Computed values

| Formula | Space group | System | Method | S-wave velocity of the polycrystalline material [km s⁻¹] | Debye temperature derived from elastic moduli [K] |
|---|---|---|---|---|---|
| ordered Mg$_{0.5}$Zn$_{0.5}$Rh$_2$Ga | I$\bar{4}$m2 | - | PET-OMat-S (machine-learned potential) | 2.933 | 402.7 |
| intermetallic MgTiCuGa | Pmmm | - | r2SCAN | 2.821 | 377.0 |
| manganese monogermanide (MnGe) | P6/mmm | - | r2SCAN | 3.501 | 465.9 |
| intermetallic Y$_3$Co$_2$Zn | P4/mmm | - | r2SCAN | 2.548 | 307.2 |
| Y$_2$CoPt$_3$Si$_4$ (yttrium cobalt platinum silicide) | P$\bar{4}$m2 | - | r2SCAN | 2.621 | 342.4 |
| K2UO4 | Cmmm | - | PBEsol | 2.331 | 279.4 |
| intermetallic MnCo$_2$Pt$_9$ | P4/mmm | - | r2SCAN | 2.291 | 312.3 |
| intermetallic CuPdAu$_7$ | P$\bar{3}$1m | - | EAM (force field) | 1.365 | 182.0 |
| Cs3RbSe2 | I-42d | - | SevenNet-0+D3(BJ) (machine-learned potential) | 1.135 | 104.7 |
| GdCoPbSi$_2$ (gadolinium cobalt lead silicide) | Ama2 | - | PET-OMat-S (machine-learned potential) | 2.146 | 267.1 |
| intermetallic Ti$_4$FeCo$_3$ | I4/mmm | I4/mmm-type order, 50% pairs of dissimilar atoms | EAM (force field) | 2.441 | 338.9 |
| ordered Hg$_{0.75}$Mg$_{0.25}$S | Amm2 | - | SOGGA11 | 1.841 | 202.7 |